Computed values

Q: What does HSE12 give for a neutral Ta vacancy (V(Ta)) (next to 8 Ru, 4 Ta and 2 Ti) in Ru6NbTa2Ti3 in P4mm, no. 99 (24-atom supercell)?
A: The electronic density of states near the Fermi level (within about 0.4 eV) is 0.197 states/eV per atom.

Task: estimate the LDA (VWN) result for Zr2Si2TeSe in P4mm (remark: doubtful).
Answer: electronic density of states near the Fermi level (within about 0.4 eV) 0.215 states/eV per atom

Q: What does r²SCAN give for La2AsTe in Pmmn, no. 59?
A: The electronic density of states near the Fermi level (within about 0.4 eV) is 0.433 states/eV per atom, the isotropic shear modulus μ (Hill approximation) is 35.13 GPa, the VRH-averaged elastic modulus E is 88.74 GPa, the Voigt-Reuss-Hill Poisson ratio ν_VRH is 0.263, the longitudinal wave speed cL in a polycrystal is 4.187 km/s and the transverse wave speed cT in a polycrystalline solid is 2.375 km/s.

Q: What does HISS give for Al6IrSi2 in P31m, no. 157 (remark: doubtful)?
A: The electronic density of states near the Fermi level (within about 0.4 eV) is 0.198 states/eV per atom.

Task: estimate the PBEsol result for substitutional Zr on the Ta site (Zr(Ta)) in MoWTaP3 in R3, no. 146 (1/4 substitution).
Answer: electronic density of states near the Fermi level (within about 0.4 eV) 0.444 states/eV per atom

Task: estimate the optB88-vdW result for InCu2Ni in P4/mmm, no. 123.
Answer: electronic density of states near the Fermi level (within about 0.4 eV) 0.445 states/eV per atom

Task: estimate the vdW-DF2 result for substitutional Pt on the Cu site (Pt(Cu)) (site 3 of 5) in InCu10La in Pmmm, no. 47 (1/20 substitution).
Answer: electronic density of states near the Fermi level (within about 0.4 eV) 0.413 states/eV per atom

Task: estimate the r²SCAN result for a neutral Zr vacancy (V(Zr)) in Ti3ZrN in Pm-3m, no. 221 (35-atom supercell).
Answer: electronic density of states near the Fermi level (within about 0.4 eV) 0.926 states/eV per atom